Computed values

formula  symmetry  theory  volume [Å³/atom]
tetragonal MnNaRb2Cl6  I4/mmm, no. 139  r2SCAN+U+rVV10  25.9
hexagonal Co3CeP2  P6/mmm, no. 191  DFT-r2SCAN  13.7